r²SCAN+rVV10 gives one HCl molecule in silicon oxycarbide (amorphous, 9 at% C, 0 at% H, model formula Si42C10O64) (site of lowest insertion energy in one supercell, nearest atom of the unperturbed glass 3.29 Å from its center, tightest contact H–O 2.17 Å, thermal motion neglected) (remark: the glass is a bond-switching model; for the intact gas, which may also react with the glass) a highest harmonic frequency of the guest (host atoms fixed) of 2820 1/cm, a harmonic vibrational frequency of the guest's 2nd highest mode with the glass atoms frozen of 360 1/cm, a harmonic wavenumber ν̃ of the 3rd highest guest mode in a rigid glass matrix of 280 1/cm, a guest harm. vib. freq. (4th highest, glass fixed) of 80 1/cm, a guest harm. vib. freq. (5th highest, glass fixed) of 40 1/cm and a guest harm. vib. freq. (6th highest, glass fixed) of 30 1/cm.
transition-state theory on HSE06-D3(BJ)//r²SCAN+rVV10 predicts that the etch step (*Ge)2(*SiH)Ge(OH) + H2O(g) → (*Ge)2Ge(OH)2 + *SiH2 (H2O breaking the Ge-Si dimer bond) on Si0.5Ge0.5(100)-(2×1), with one H on each dimer atom (1.22 nm² cell) (remark: r2SCAN+rVV10 missed its lab check on barriers; one random arrangement of the alloy) has a log10 of the pseudo-first-order rate constant in s⁻¹ per free site, from the gas at 1 Torr and 25 °C of -14.8, a log10 of the pseudo-first-order rate constant in s⁻¹ per free site, from the gas at 1 Torr and 250 °C of -7.4, a log10 of the pseudo-first-order rate constant in s⁻¹ per free site, from the gas at 1 Torr and 600 °C of -3.4, a log10 of the first-order rate constant in s⁻¹ for reaction of the adsorbed reactant at 25 °C of -11.8, a log10 of the first-order rate constant in s⁻¹ for reaction of the adsorbed reactant at 250 °C of -1.5 and a log10 of the first-order rate constant in s⁻¹ for reaction of the adsorbed reactant at 600 °C of 3.9.